Compound; Space group; Case; Method; Remark; Result
Nb2Mo3; R-3m; -; r²SCAN+SOC; -; density of states N(E) averaged over approximately E_F ± 0.2 eV 0.523 states/eV per atom
K6AsBi; P-6m2; +1% biaxial (10-10) strain at constant perpendicular cell length; r2SCAN; -; "strain energy 0.679 meV atom⁻¹; ⟨σ_∥⟩ (tension positive) 0.294 GPa"
Hf2PdSb3; P-4m2; -; PBEsol; -; compression modulus 116 GPa
C8H6BrN3O2; P-1; -2.4% biaxial strain parallel to (001); r²SCAN+D3(BJ); doubtful; reciprocal of the direction-averaged inverse hole effective mass 3.067 m0
PbB2ZrO6; R-3; pressure: 4 GPa; LDA; -; calculated minimum direct band gap 4.017 eV
LaN2; Fm-3m; -; rSCAN; -; volume per atom 16.4 Å³ per atom
Mn6NiBi2; P-62m; -2% biaxial strain in the (10-10) plane; HSE06; -; calculated E_g 0.00 eV
V2TeSe6; P-31m; in the Sn2TeSe6 lattice; rev-vdW-DF2; -; total magnetic moment per atom 0.24 μB/atom